Q: What does r²SCAN+rVV10 give for Cs2CeP2S7 [C2, #5]?
A: The mean Bader basin volume (Cs) is 37.1 Å³, the mean Bader basin volume (Ce) is 20.5 Å³, the mean Bader basin volume (P) is 10.3 Å³ and the mean Bader basin volume (S) is 31.2 Å³.

Q: What does r²SCAN+rVV10 give for Sr2CaAg3Bi4 [P-4m2, #115]?
A: The mean Bader basin volume (Sr) is 22.8 Å³, the mean Bader basin volume (Ca) is 15.3 Å³, the mean Bader basin volume (Ag) is 26.3 Å³ and the mean Bader basin volume (Bi) is 39.1 Å³.

Q: What does r²SCAN+U+rVV10 give for RbBa2Cr2Cl11 [I4/mmm, #139]?
A: The mean Bader basin volume (Rb) is 30.2 Å³, the mean Bader basin volume (Ba) is 25.7 Å³, the mean Bader basin volume (Cr) is 8.9 Å³ and the mean Bader basin volume (Cl) is 28.6 Å³.

Task: estimate the r²SCAN+rVV10 result for TlCaCuCl4 [P21/m, #11].
Answer: mean Bader basin volume (Tl) 30.6 Å³, mean Bader basin volume (Ca) 13.4 Å³, mean Bader basin volume (Cu) 13.3 Å³ and mean Bader basin volume (Cl) 28.6 Å³

Q: What does DFT-r2SCAN give for YRh2 [P63/mmc, #194]?
A: The mean Bader basin volume (Y) is 14.6 Å³ and the mean Bader basin volume (Rh) is 19.1 Å³.

Q: What does r²SCAN+rVV10 give for Sr4Pt3Bi8 [P-4m2, #115]?
A: The mean Bader basin volume (Sr) is 19.6 Å³, the mean Bader basin volume (Pt) is 25.5 Å³ and the mean Bader basin volume (Bi) is 36.5 Å³.

Q: What does DFT-r2SCAN give for TaNbPd [I4mm, #107]?
A: The mean Bader basin volume (Ta) is 16.6 Å³, the mean Bader basin volume (Nb) is 15.9 Å³ and the mean Bader basin volume (Pd) is 17.8 Å³.

Task: estimate the DFT-r2SCAN result for LaPd4As2 [P42/mnm].
Answer: mean Bader basin volume (La) 20.8 Å³, mean Bader basin volume (Pd) 17.0 Å³ and mean Bader basin volume (As) 18.1 Å³

Q: What does r²SCAN+rVV10 give for C19H11Cl2MnN3 [P-1, #2]?
A: The mean Bader basin volume (Mn) is 12.5 Å³, the mean Bader basin volume (C) is 9.9 Å³, the mean Bader basin volume (N) is 13.9 Å³, the mean Bader basin volume (H) is 6.8 Å³ and the mean Bader basin volume (Cl) is 36.1 Å³.

Q: What does DFT-r2SCAN give for ScPt3 [P63/mmc, #194]?
A: The mean Bader basin volume (Sc) is 9.2 Å³ and the mean Bader basin volume (Pt) is 18.0 Å³.

Q: What does r²SCAN+U give for TlIn2NpBr6 [R3, #146]?
A: The mean Bader basin volume (Tl) is 33.5 Å³, the mean Bader basin volume (In) is 34.1 Å³, the mean Bader basin volume (Np) is 22.6 Å³ and the mean Bader basin volume (Br) is 42.1 Å³.

Q: What does r²SCAN+rVV10 give for C14H17ClN2OS2 [P-1]?
A: The mean Bader basin volume (C) is 8.9 Å³, the mean Bader basin volume (H) is 6.2 Å³, the mean Bader basin volume (O) is 17.6 Å³, the mean Bader basin volume (N) is 11.9 Å³, the mean Bader basin volume (S) is 27.6 Å³ and the mean Bader basin volume (Cl) is 29.3 Å³.

Task: estimate the r²SCAN+rVV10 result for Y6PdBr10 [P-1, #2].
Answer: mean Bader basin volume (Y) 16.3 Å³, mean Bader basin volume (Pd) 37.6 Å³ and mean Bader basin volume (Br) 38.4 Å³

Task: estimate the DFT-r2SCAN result for TiMnCo [Imma, #74].
Answer: mean Bader basin volume (Ti) 11.3 Å³, mean Bader basin volume (Mn) 14.3 Å³ and mean Bader basin volume (Co) 15.0 Å³

Q: What does DFT-r2SCAN give for KCrGeS3 [P21/m, #11]?
A: The mean Bader basin volume (K) is 21.8 Å³, the mean Bader basin volume (Cr) is 9.9 Å³, the mean Bader basin volume (Ge) is 17.4 Å³ and the mean Bader basin volume (S) is 28.3 Å³.

Q: What does DFT-r2SCAN give for ZrGa [I41/amd, #141]?
A: The mean Bader basin volume (Zr) is 16.5 Å³ and the mean Bader basin volume (Ga) is 21.9 Å³.